Simulation summary

[DFT (LDA)] Cs5H3F2 (space group C2/m) (remark: doubtful: it includes the strain energy of another functional's geometry): formation energy = -1.29 eV per atom
[PET-OMat-S (machine-learned potential)] ordered In0.25Al0.75Sb0.75As0.25 (space group R3m): formation energy = -0.17 eV per atom
[r²SCAN+D3(BJ)] Cd4HgSeTe4 (space group Imm2) (remark: doubtful: it includes the strain energy of another functional's geometry): formation energy = -0.47 eV per atom
[BEEF-vdW] ScTiRh (space group P4/nmm): formation energy = -0.58 eV per atom
[RPA@r²SCAN] CaPdAlSi2 (space group I-4m2): formation energy = -0.59 eV per atom
[SevenNet-0 (machine-learned potential)] TaTi4Al5 (space group P4/mmm): formation energy = -0.43 eV per atom
[PBEsol+D3(BJ)] Sn5C3 (space group I-42m) (remark: doubtful: it includes the strain energy of another functional's geometry): formation energy = 0.81 eV per atom
[PET-MAD-S 1.6 (machine-learned potential)] ordered In0.5Ga0.5Bi (space group I-42d): formation energy = -0.06 eV per atom
[PET-OMat-S (machine-learned potential)] MgSnBi2 (space group I-42d): formation energy = 0.03 eV per atom
[MS0] HfTiSi (space group I4/mmm): formation energy = -0.62 eV per atom
[rev-vdW-DF2] CaZr2Ni2 (space group I4/mmm): formation energy = -0.19 eV per atom
[DFT (PBEsol)] IrPtCuGa (space group F-43m): formation energy = -0.29 eV per atom